N$_3$Sc$_2$Y (space group I4/mmm), (110)-oriented surface, 9.3 Å slab by DFT-PBEsol → density of states within about 0.2 eV of the Fermi level 0.016 states/eV per atom
tetragonal H$_2$Hf, (100)-oriented surface, 5.2 Å slab by LDA (VWN) → density of states within about 0.2 eV of the Fermi level 0.316 states/eV per atom
SrHg (space group Pm-3m), (110) surface, 14.2 Å film by DFT-PBE (remark: doubtful) → density of states within about 0.2 eV of the Fermi level 0.724 states/eV per atom
AlSi$_2$SrZn (space group P3m1), (11$\bar{2}$0)-oriented surface, 8.3 Å slab by DFT-PBE → density of states within about 0.2 eV of the Fermi level 0.564 states/eV per atom
In$_3$Ni$_2$ (space group P$\bar{3}$m1), (0001)-oriented surface, 10.7 Å slab by DFT-PBEsol → density of states within about 0.2 eV of the Fermi level 0.506 states/eV per atom
NiO (space group Fm$\bar{3}$m), (110)-oriented surface, 4.5 Å slab by optB86b-vdW (remark: not the ground state; doubtful) → density of states within about 0.2 eV of the Fermi level 0.643 states/eV per atom, largest spin moment on one atom 0.217 μB
hcp La (space group P63/mmc), (0001) surface, 18.2 Å film by r2SCAN+D3(BJ) → density of states within about 0.2 eV of the Fermi level 1.904 states/eV per atom
CCr$_2$NNb$_2$ (space group P4mm), (110)-oriented surface, 4.3 Å slab by DFT-PBE (remark: doubtful) → density of states within about 0.2 eV of the Fermi level 0.585 states/eV per atom
Si$_2$Ti, (010)-oriented film, approximately 8 Å thick, with Al on the outermost Si sites by DFT (LDA) → density of states within about 0.2 eV of the Fermi level 0.690 states/eV per atom
FeCoB2 (space group P21/m), (010) surface, 4.5 Å film by DFT-PBE → density of states within about 0.2 eV of the Fermi level 0.750 states/eV per atom, spin polarisation near the Fermi level -47.57 %, largest spin moment on one atom 1.706 μB
Pd$_5$Ti$_3$ (space group P4/mmm), (110)-oriented surface, 4.7 Å slab by DFT (r2SCAN) → density of states within about 0.2 eV of the Fermi level 0.939 states/eV per atom
ScVGe4 (space group F222), (110) surface, 6.5 Å film by DFT (LDA) → density of states within about 0.2 eV of the Fermi level 0.591 states/eV per atom
FePt, (110)-oriented film, approximately 8 Å thick, with Mn on the outermost Fe sites by vdW-DF-cx → density of states within about 0.2 eV of the Fermi level 0.847 states/eV per atom, spin polarisation near the Fermi level -28.69 %, largest spin moment on one atom 4.122 μB
δ′-NNb, (10$\bar{1}$0)-oriented surface, 10.3 Å slab by BLYP → density of states within about 0.2 eV of the Fermi level 0.519 states/eV per atom
GaLi$_2$Rh (space group F$\bar{4}$3m) by DFT-PBE → density of states within about 0.2 eV of the Fermi level 0.330 states/eV per atom, mean Fermi velocity 7.808 10⁵ m/s
LiSn2As2 (space group R-3m), (11-20) surface, 8.0 Å film by DFT (r2SCAN) → density of states within about 0.2 eV of the Fermi level 0.257 states/eV per atom
BaTl2 (space group P63/mmc), (11-20) surface, 10.5 Å film by DFT-PBEsol → density of states within about 0.2 eV of the Fermi level 0.778 states/eV per atom
WTiC2, (11-20) film, about 8 Å thick ({110} on the underlying cubic axes), with Hf for the outermost Ti by DFT-PBE → density of states within about 0.2 eV of the Fermi level 0.478 states/eV per atom
1T-PtTe$_2$, (10$\bar{1}$0)-oriented surface, 7.0 Å slab by WC → density of states within about 0.2 eV of the Fermi level 0.216 states/eV per atom
Si3C2Ge (space group I-4m2) by DFT (LDA) → density of states within about 0.2 eV of the Fermi level 0.200 states/eV per atom
Fe$_2$ScTa (space group Fm$\bar{3}$m), (110)-oriented surface, 6.4 Å slab by DFT (r2SCAN) (remark: doubtful) → density of states within about 0.2 eV of the Fermi level 1.154 states/eV per atom
IrO$_4$Ti (space group Cmmm) by DFT (LDA) → density of states within about 0.2 eV of the Fermi level 0.356 states/eV per atom
IrPtSi2 (space group P21/m), (010) surface, 8.9 Å film by DFT (r2SCAN) → density of states within about 0.2 eV of the Fermi level 0.397 states/eV per atom
ordered BaGe$_{0.5}$Si$_{0.5}$, (010)-oriented film, thickness ≈ 8 Å, indices referred to the ordered cell by DFT-PBE → density of states within about 0.2 eV of the Fermi level 0.865 states/eV per atom